Simulation summary

We ran rev-vdW-DF2 on a (0001) film of Sc4Co2Au (~14 Å thick, indexed on the ordered crystal's axes, outermost Sc replaced by Zr) and found that its work function φ is 2.92 eV.

When Be2Ru(10-10) in P63/mmc, #194 (7.5-Å-thick slab) is calculated with LDA, the work function φ is 4.89 eV.

When a (110) film of MnFe3PtPd (~8 Å thick, indexed on the ordered crystal's axes, outermost Mn replaced by Cr) is calculated with PBEsol (remark: doubtful), the work function φ is 5.11 eV.

When a (110) film of Cr4Al (slab thickness ca. 9 Å, Miller indices {310} in the underlying cubic lattice, Mo substitution at the outermost Cr positions) is calculated with PBEsol, the work function φ is 3.72 eV.

We ran LDA on a (001) film of Ta2W (thickness ≈ 10 Å) and found that its work function φ is 4.23 eV.

We ran PBEsol on MgIr2Sn2(0001) in P-3m1, #164 (10.8-Å-thick slab) and found that its work function φ is 4.62 eV.

When the (100) surface of LaPd5Ag2 in I4/mmm (4.2 Å film) is calculated with AM05, the work function φ is 3.79 eV.

We ran r2SCAN on BaMn2PAs(100) in I4mm, #107 (3.8-Å-thick slab) and found that its work function φ is 3.84 eV.

When Ni2B(001) in Pnma, #62 (9.3-Å-thick slab) is calculated with PBEsol, the work function φ is 4.99 eV.

We ran HSE06 on Mn2GaGe(110) in I4mm, #107 (3.8-Å-thick slab) and found that its work function φ is 4.56 eV.

We ran HSE06 on a (110) film of Rb3Bi (~10 Å thick, outermost Rb replaced by Na) (remark: doubtful) and found that its work function φ is 3.23 eV.

When the (001) surface of VNbO4 in P2/c (10.0 Å film) is calculated with PBEsol, the work function φ is 4.53 eV.

When a (10-11) film of RuRh (~9 Å thick ({20-21} of the parent hexagonal lattice)) is calculated with HSE06, the work function φ is 4.64 eV.

We ran r2SCAN on the (100) surface of CaPdAgSi2 in I-4m2 (10.5 Å film) and found that its work function φ is 4.11 eV.

We ran N12-SX on BaGaAl(100) in P4/nmm, #129 (6.7-Å-thick slab) (remark: doubtful) and found that its work function φ is 2.71 eV.

When Pd2PtGe2(100) in Cmc21, #36 (7.6-Å-thick slab) is calculated with PBEsol, the work function φ is 4.73 eV.

We ran mBEEF on Sc2Au2Zn3(100) in C2/m, #12 (4.4-Å-thick slab) and found that its work function φ is 3.78 eV.

We ran r2SCAN on Zr6SnBi2(10-10) in P-62m, #189 (6.7-Å-thick slab) and found that its work function φ is 3.74 eV.

We ran HSE06 on a (100) film of CrRh3 (~8 Å thick, outermost Cr replaced by Pt) and found that its work function φ is 5.21 eV.

When the (010) surface of RuRh2Pt6 in C2/m (3.9 Å film) is calculated with r²SCAN+SOC, the work function φ is 5.58 eV.

We ran r²SCAN+SOC on TaMoN(11-20) in R3m, #160 (4.4-Å-thick slab) and found that its work function φ is 3.69 eV.

When SrPd2ZnAl(100) in I-4m2, #119 (6.3-Å-thick slab) is calculated with r²SCAN+D3(BJ)-ATM, the work function φ is 3.67 eV.

We ran r2SCAN on Pd2Cu2InSn(100) in I4mm, #107 (5.6-Å-thick slab) and found that its work function φ is 4.36 eV.

When Sc3Ir2Ga4(100) in C2/m, #12 (8.5-Å-thick slab) is calculated with HSE06, the work function φ is 4.18 eV.

When Mg4Co(001) in C2/c, #15 (7.8-Å-thick slab) is calculated with rMS-RPBEl (remark: doubtful), the work function φ is 3.34 eV.

When CaAuAl(100) in P4/nmm, #129 (15.0-Å-thick slab) is calculated with HSE06, the work function φ is 3.46 eV.

When CaHfN2(10-10) in R-3m, #166 (9.4-Å-thick slab) is calculated with PBEsol, the work function φ is 3.82 eV.

When VW2Si6(001) in C222, #21 (12.9-Å-thick slab) is calculated with HISS, the work function φ is 4.33 eV.

We ran revTPSS on PtN2(001) in Pa-3, #205 (12.0-Å-thick slab) and found that its work function φ is 4.85 eV.

We ran r²SCAN+rVV10 on Sc6Al2O(111) in Fm-3m, #225 (5.1-Å-thick slab) and found that its work function φ is 4.04 eV.

We ran r2SCAN on the (100) surface of SrZn2InGa in I4mm (4.4 Å film) and found that its work function φ is 3.45 eV.

We ran LDA on ScS(11-20) in P63/mmc, #194 (9.0-Å-thick slab) and found that its work function φ is 3.24 eV.